Ru5GeSi2 (P2/m) | r2SCAN (remark: doubtful: the average over energy may be far from the value at the Fermi level itself, and can even change the other way) | N(E) within ~0.4 eV of E_F 0.717 states/eV per atom
L10 AuAg, under uniaxial strain of -3% in the [100] direction | PBE+D3(BJ) (remark: doubtful) | elastic strain energy 7.599 meV/atom